{"compound": "ditantalum pentoxide (Ta2O5)", "space_group": "#8", "system": "+3% shear strain between [100] and [010]", "method": "LDA", "remark": "doubtful: the differences between the cells may be largely numerical noise or rounding", "harmonic average of the effective mass of holes over crystal directions [m₀]": 2.161}